rhombohedral InSe, point defect Ag_{i} by r²SCAN+rVV10 with HSE06 band edges (remark: a lower state may be missing) → highest stable charge 1 e, lowest stable charge 0.00 e
ferroelectric TaLiO3 (R3c), point defect Gd_{Ta} by r²SCAN with HSE06 band edges (remark: a further charge may be stable) → highest stable charge 2 e, lowest stable charge -2 e
luzonite-type AlGa3As4, vanadium dopant on an Al site, alloy with an ordered atomic arrangement by HSE06 (remark: this method missed its lab check) → highest stable charge 0.00 e, lowest stable charge -1 e
HfO2 (Pca21), Ce on Hf's site by DD-RSH-CAM (remark: a further charge may be stable; not checked against measurements) → highest stable charge 0.00 e
ZrO2 (P42/nmc), point defect Ni_{Zr} by DD-RSH-CAM (remark: a further charge may be stable; this method missed its lab check) → highest stable charge 1 e
zinc-blende GaSb (F-43m), interstitial Co by HSE06 (remark: a lower state may be missing; a further charge may be stable; this method missed its lab check) → highest stable charge 1 e, lowest stable charge 0.00 e
Ga3AlP4 (P-43m), K on Al's site, an ordered alloy by DD-RSH-CAM → highest stable charge 1 e, lowest stable charge -2 e
alpha-Ga2O3 (R-3c), point defect Pd_{i} by HSE06 (remark: a further charge may be stable; a lower state may be missing; the guest may have taken a host atom's site; this method missed its lab check) → highest stable charge 4 e
Al3InAs4 (P-43m), point defect I_{As}, alloy with an ordered atomic arrangement by r²SCAN with HSE06 band edges (remark: a further charge may be stable) → highest stable charge 2 e, lowest stable charge 0.00 e
Zn4SeS3 (P-43m), point defect H_{S}, alloy with an ordered atomic arrangement by r²SCAN with HSE06 band edges (remark: this method missed its lab check) → highest stable charge 1 e, lowest stable charge -1 e
rhombohedral YOF (R-3m), Ca on Y's site by HSE06 (remark: the carriers may be the host's own; a charge may not be stable; a further charge may be stable; not checked against measurements) → highest stable charge 2 e
BiSbTe3 (P2/m), interstitial Au, an ordered alloy by HSE06 (remark: a lower state may be missing; a further charge may be stable; this method missed its lab check) → highest stable charge 1 e, lowest stable charge 0.00 e
rhombohedral AlLaO3, point defect Pd_{i} by r²SCAN with HSE06 band edges (remark: a lower state may be missing; a further charge may be stable) → highest stable charge 2 e, lowest stable charge 0.00 e
ZnMgO2 (Pmc21), point defect Pd_{Mg}, alloy with an ordered atomic arrangement by DD-RSH-CAM → highest stable charge 3 e, lowest stable charge -1 e
α-Bi2Te3, point defect Na_{Bi} by DD-RSH-CAM (remark: a further charge may be stable; this method missed its lab check) → highest stable charge 0.00 e, lowest stable charge -2 e
rutile GeO2, point defect Fe_{Ge} by r²SCAN with HSE06 band edges (remark: a further charge may be stable; this method missed its lab check) → highest stable charge 1 e, lowest stable charge -1 e
Aurivillius-phase SrBi2Ta2O9 (Cmc2_1, no. 36), substitutional iridium impurity at the bismuth site by HSE06 (remark: the carriers may be the host's own; a charge may not be stable; a further charge may be stable) → highest stable charge 6 e
CH3 substituting for Te in freestanding monolayer 2H-MoTe2 by dielectric-dependent range-separated hybrid r²SCAN → highest stable charge 1 e, lowest stable charge -1 e
ceria (CeO2) (Fm-3m), point defect Er_{Ce} by DD-RSH-CAM (remark: this method missed its lab check) → highest stable charge 3 e, lowest stable charge -1 e
rock-salt PbSe (Fm-3m), interstitial K by DD-RSH-CAM (remark: a lower state may be missing; the guest may have taken a host atom's site; this method missed its lab check) → highest stable charge 1 e
MgZn3Se4 (P-43m), Na on Zn's site, an ordered alloy by DD-RSH-CAM (remark: a lower state may be missing; a further charge may be stable; this method missed its lab check) → highest stable charge 1 e, lowest stable charge -1 e
ZnMgSe2 (P-4m2), point defect Cu_{Mg}, alloy with an ordered atomic arrangement by DD-RSH-CAM (remark: a charge may not be stable; this method missed its lab check) → highest stable charge 2 e
rhombohedral Bi2Se3, point defect Si_{i} by HSE06 (remark: a lower state may be missing; this method missed its lab check) → highest stable charge 4 e, lowest stable charge 0.00 e
zinc-blende AlP (F-43m), interstitial Li by DD-RSH-CAM (remark: a lower state may be missing; this method missed its lab check) → highest stable charge 1 e, lowest stable charge 0.00 e